First-principles data

AcCsSeTe (R3m) was studied in DFT (r2SCAN), where its static k value equals 11.0.

Within DFT (r2SCAN), Zr3Zn2O8 (C2/m) is found to have a lowest optical phonon frequency at Γ (imaginary shown as negative) of 80.20 cm-1, a mean high-frequency relative permittivity of 4.271 and a polarization-averaged long-wavelength refractive index of 2.067.

PtCdAg2 (P-6m2) was studied in SevenNet-0 (machine-learned potential), where its formation enthalpy equals 0.04 eV atom⁻¹.

Within hybrid DFT (HSE06), La2MgGeO6 (R-3) (+1% axial strain in the [11-20] direction) (remark: doubtful: the cells may differ in a second way, such as a distortion that only some of them made, so their differences needn't come from the stated change) is found to have a computed band gap E_g of 5.43 eV.

BiCu3Te4 (I4/mmm) was studied in DFT (PBEsol), where its near-Fermi-level density of states (DOS, window half-width ≈ 0.2 eV) equals 0.550 states/eV per atom, its shear modulus (VRH average) equals 24.10 GPa, its Young's modulus (Voigt–Reuss–Hill average) equals 64.76 GPa, its elastic modulus C11 equals 114.4 GPa, its elastic modulus C12 equals 43.76 GPa and its elastic modulus C13 equals 37.28 GPa.

Within hybrid DFT (HSE06), RuCoSrGe2 (I-4m2) is found to have a formation enthalpy of -0.39 eV atom⁻¹.

Within DFT (r2SCAN), Ni2SrGe2 (I4/mmm) is found to have an out-of-plane (c-axis) ρλ product of 14.40 10⁻¹⁶ Ω m².

AlCu2Ti (P4/mmm) was studied in DFT (r2SCAN), where its ab-plane electron-phonon resistivity at room temperature equals 41.86 μΩ-cm, its c-axis electron-phonon resistivity at room temperature equals 17.36 μΩ-cm, its dimensionless electron–phonon coupling λ_el-ph equals 0.505 and its electron mean free path λ (300 K) equals 3.618 nm.

InCo2Ta (Fm-3m) was studied in DFT (r2SCAN), where its cell volume per atom equals 14.3 A^3/atom.

Within DFT (r2SCAN), ZnMgSr2 (R3m) is found to have an ab-plane electron-phonon resistivity at room temperature of 32.11 μΩ-cm, a c-axis electron-phonon resistivity at room temperature of 40.77 μΩ-cm, a dimensionless electron–phonon coupling λ_el-ph of 0.597 and an electron mean free path λ (300 K) of 4.872 nm.

Within optPBE-vdW, SnZr4Ge (Imma) is found to have a formation enthalpy of -0.52 eV atom⁻¹.

MgS (P63mc) (at 10 GPa) was studied in DFT (r2SCAN), where its length of lattice vector a equals 3.840 Å, its c-axis length equals 43.73 Å, its calculated density equals 2.346 g/cm^3, its average nearest-neighbor distance equals 2.348 Å and its average of the 4 shortest interatomic distances from the Mg site equals 2.349 Å. In experiments on MgS (cubic, Fm-3m) at ambient pressure, the density is 2.68 g/cm³ (theoretical density).

Within PET-OMAD-S (machine-learned potential), BaRh2Sn (R-3m) (-1.5% uniaxial strain along [0001]) is found to have a cell volume per atom of 23.8 A^3/atom.

RhPtZnIn (Pmmm) was studied in DFT (PBEsol), where its computed band gap E_g equals 0.00 eV.

LiRbSO4 (F-43m) was studied in DFT (r2SCAN) (remark: doubtful), where its hole effective mass (harmonic mean over directions) equals 2.641 mₑ.

Within mBEEF, Fe2LiSi (Fm-3m) is found to have a magnetic moment of 0.64 Bohr magnetons per atom.

Within PET-MAD-S 1.6 (machine-learned potential), HgCdK2Sb2 (P-6m2) is found to have a cell volume per atom of 34.3 A^3/atom.

Li2SiN2 (I4/mmm) was studied in DFT (PBEsol) (remark: without LO-TO splitting), where its maximum zone-center phonon frequency (no LO-TO splitting) equals 1253 cm-1.

ZnHOF (R3m) (initialized in the R3m phase) was studied in r2SCAN+D3(BJ)-ATM, where its static k value equals 6.8.

Lu3Li2NaS6 (C2/m) was studied in PET-OMat-S (machine-learned potential), where its shear modulus (VRH average) equals 30.96 GPa, its Young's modulus (Voigt–Reuss–Hill average) equals 77.37 GPa, its highest phonon frequency at q = 0 for the cell used in the calculation equals 290.8 cm-1, its enthalpy of mixing ΔH_mix from the R-3m end members LiLuS2 and NaLuS2 equals 9.982 meV per atom, its ν_H equals 0.250 and its speed of sound (longitudinal, polycrystalline) equals 4.257 km s⁻¹.

NiPdCaP2 (I-4m2) (+1.2% axial strain in the [001] direction) was studied in DFT (LDA), where its near-Fermi-level density of states (DOS, window half-width ≈ 0.2 eV) equals 0.443 states/eV per atom.

HfScMg (I4mm) was studied in PET-MAD-S 1.6 (machine-learned potential) (remark: without LO-TO splitting), where its maximum zone-center phonon frequency (no LO-TO splitting) equals 229 cm-1.

SnSi7C8 (P-4m2) was studied in DFT (PBEsol), where its formation enthalpy equals -0.10 eV atom⁻¹.

Within DFT (r2SCAN), LuCoIn5 (P4/mmm) is found to have a formation enthalpy of -0.25 eV atom⁻¹.